We ran HISS on Cu3TlSeS in C2/m (remark: doubtful: the cell and its end members may not have kept one structure) and found that its energy of mixing from TlCu3Se2 and TlCu3S2 in the C2/m structure is 8.520 meV/atom.